First-principles data

Within r²SCAN shifted to the HSE06 gap, Na2LiTlF6 in P21/c is found to have a nb(589 nm) of 1.50, a RI at 589 nm (vibration direction 28° from a) of 1.51 and a principal refractive index at 589 nm (axis inclined 60° to c) of 1.52.
MgFeB14 in Imma was studied in r²SCAN shifted to the HSE06 gap, where its refractive index along the a axis at 589 nm equals 4.07, its nb(589 nm) equals 4.10 and its nc(589 nm) equals 3.61.
C13H10AgF3N4O3S in P-1 was studied in r²SCAN+rVV10 shifted to the HSE06 gap, where its real part of the refractive index at 589 nm with the electric field 44° off the b axis equals 1.56, its RI at 589 nm (vibration direction 33° from a) equals 1.81 and its real part of the refractive index at 589 nm with the electric field 49° off the b axis equals 2.28.
(C4H4N2)(C6H2O4Cl2) in P-1 was studied in r²SCAN+rVV10 shifted to the HSE06 gap, where its RI at 589 nm (vibration direction 26° from a) equals 1.63, its real part of the refractive index at 589 nm with the electric field 21° off the b axis equals 1.83 and its principal refractive index at 589 nm (axis inclined 27° to c) equals 2.35.
Within r²SCAN+rVV10 shifted to the HSE06 gap, PaOCl in C2/m is found to have a RI at 589 nm (vibration direction 48° from a) of 2.45, a principal refractive index at 589 nm (axis inclined 34° to c) of 2.93 and a nb(589 nm) of 3.07.
Sn4OF6 in P212121 was studied in r²SCAN shifted to the HSE06 gap, where its refractive index along the a axis at 589 nm equals 1.93, its nb(589 nm) equals 1.90 and its nc(589 nm) equals 1.92.
Rb3Pu(PO4)2 in C2/m was studied in r²SCAN shifted to the HSE06 gap, where its principal refractive index at 589 nm (axis inclined 15° to c) equals 1.61, its nb(589 nm) equals 1.62 and its RI at 589 nm (vibration direction 14° from a) equals 1.62.
Within r²SCAN+rVV10 shifted to the HSE06 gap, KTl2CdCl5 in Immm is found to have a refractive index along the a axis at 589 nm of 1.89, a nb(589 nm) of 1.89 and a nc(589 nm) of 1.97.
Within r²SCAN shifted to the HSE06 gap, CsLaW2O8 in C2/c is found to have a principal refractive index at 589 nm (axis inclined 56° to c) of 2.07, a RI at 589 nm (vibration direction 16° from a) of 2.11 and a nb(589 nm) of 2.12.
Within r²SCAN+rVV10 shifted to the HSE06 gap, C12H8Cl4N2 in C2/c is found to have a nb(589 nm) of 1.69, a RI at 589 nm (close to the ab-plane normal) of 2.00 and a RI at 589 nm (vibration direction 7° from a) of 2.26.
Li4SrN2 in I41/amd was studied in r²SCAN shifted to the HSE06 gap, where its n(E ⊥ c) at 589 nm equals 2.57 and its nc(589 nm) equals 2.88.
VF4 in C2/m was studied in r²SCAN+U+rVV10 shifted to the HSE06 gap, where its RI at 589 nm (vibration direction 10° from a) equals 1.52, its nb(589 nm) equals 1.65 and its RI at 589 nm (close to the ab-plane normal) equals 1.91.
Fe(H2PO2)3 in R-3 was studied in r²SCAN+rVV10 shifted to the HSE06 gap, where its n(E ⊥ c) at 589 nm equals 1.73 and its nc(589 nm) equals 1.81.
Within r²SCAN+rVV10 shifted to the HSE06 gap, Sn2NbCl8 in C2/m is found to have a RI at 589 nm (close to the ab-plane normal) of 2.13, a RI at 589 nm (vibration direction 11° from a) of 2.20 and a real part of the refractive index at 589 nm with the electric field 8° off the b axis of 2.30.
Within r²SCAN+rVV10 shifted to the HSE06 gap, C9H11AlO2Se in P-1 is found to have a real part of the refractive index at 589 nm with the electric field 51° off the b axis of 1.67, a real part of the refractive index at 589 nm with the electric field 39° off the b axis of 1.76 and a RI at 589 nm (vibration direction 38° from a) of 1.88.
Ba2ZnN2 in I4/mmm was studied in r²SCAN shifted to the HSE06 gap, where its n(E ⊥ c) at 589 nm equals 2.57 and its nc(589 nm) equals 3.08.
Ba2MnP2 in Ibam was studied in r²SCAN+rVV10 shifted to the HSE06 gap, where its refractive index along the a axis at 589 nm equals 3.19, its nb(589 nm) equals 3.06 and its nc(589 nm) equals 4.06.
Within r²SCAN+rVV10 shifted to the HSE06 gap, PbSe in P63/mmc is found to have a n(E ⊥ c) at 589 nm of 3.57 and a nc(589 nm) of 5.21. As measured, PbSe (Fm-3m) has a refractive index of 4.59 (298 K, wavelengths above 3 um). As measured, PbSe (NaCl-type, Fm-3m) has a refractive index of 4.54 (at 6000 nm).
Within r²SCAN+rVV10 shifted to the HSE06 gap, Ba2CeAlS5 in Cmc21 is found to have a refractive index along the a axis at 589 nm of 2.17, a nb(589 nm) of 2.13 and a nc(589 nm) of 2.12.
Within r²SCAN shifted to the HSE06 gap, Na3H2F in C2/c is found to have a refractive index at 589 nm normal to the bc plane of 1.56, a nb(589 nm) of 1.56 and a nc(589 nm) of 1.57.
GdSbI6 in C2 was studied in r²SCAN+rVV10 shifted to the HSE06 gap, where its refractive index n for 589 nm light polarised normal to (001) equals 2.46, its nb(589 nm) equals 2.54 and its refractive index along the a axis at 589 nm equals 2.54.
Within r²SCAN+rVV10 shifted to the HSE06 gap, Ba2SeCl2 in P-3m1 is found to have a n(E ⊥ c) at 589 nm of 1.98 and a nc(589 nm) of 1.95.
CuInTeS in I212121 was studied in r²SCAN+rVV10 shifted to the HSE06 gap, where its refractive index along the a axis at 589 nm equals 3.57, its nb(589 nm) equals 3.57 and its nc(589 nm) equals 3.33.
Sr4NF5 in Immm was studied in r²SCAN shifted to the HSE06 gap, where its refractive index along the a axis at 589 nm equals 1.77, its nb(589 nm) equals 1.73 and its nc(589 nm) equals 1.76.